Computed values

We ran LAK on r2SCAN geometries on an In atom (bonded to 4 O and 1 H; to 5 O without the defect; 2.22 Å from the defect) at an O vacancy holding two H (charge +2; as one H on metal and a hydroxyl; the missing O was bonded to 2 In and 2 Ga; nearest metals Ga at 2.0 Å, In at 2.3 Å, Ga at 2.3 Å, In at 3.0 Å and In at 3.3 Å) in a-InGaO (In:Ga = 1:1) (remark: such values missed their lab check, which had only other elements; a learned potential made the glass; the sign means little, as η is near 1) and found that its ¹¹⁵In quadrupolar coupling constant C_Q is 249 MHz.
We ran LAK on r2SCAN geometries on an In atom (bonded to 5 O; 3.18 Å from the defect) at interstitial H (charge -1; as H on metal; nearest metals Ga at 1.7 Å, In at 1.9 Å, Ga at 3.0 Å, In at 3.2 Å and In at 3.4 Å) in a-InGaO (In:Ga = 2:1) (remark: such values missed their lab check, which had only other elements; a learned potential made the glass; the structure isn't a minimum in HSE06; usually not the lowest form at this charge) and found that its ¹¹⁵In quadrupolar coupling constant C_Q is -255 MHz.
We ran HSE06 on r2SCAN geometries on an In atom (bonded to 6 O; 2.81 Å from the defect) at an O vacancy with one H 3.8 Å away (charge -1; as H on metal; the missing O was bonded to 3 In and 1 Zn; the metals nearest to the vacant site are Zn at 1.8 Å, In at 1.8 Å, In at 2.2 Å, Zn at 2.9 Å and In at 3.2 Å) in a-InZnO (In:Zn = 2:1) (remark: such values missed their lab check, which had only other elements; a learned potential made the glass; it may ionize in a larger cell; metals trap two of the electrons, and in HSE06 such forms are almost never as stable as charge +1; the sign means little, as η is near 1) and found that its ¹¹⁵In quadrupolar coupling constant C_Q is 269 MHz.
We ran LAK on r2SCAN geometries on an In atom (bonded to 5 O; 3.64 Å from the defect) at an O vacancy holding one H (charge +1; as H on metal; the missing O was bonded to 4 In; nearest metals In at 2.0 Å, In at 2.1 Å, In at 2.2 Å, In at 2.9 Å and In at 3.5 Å) in amorphous In2O3 (remark: such values missed their lab check, which had only other elements; a learned potential made the glass) and found that its ¹¹⁵In quadrupolar coupling constant C_Q is -101 MHz.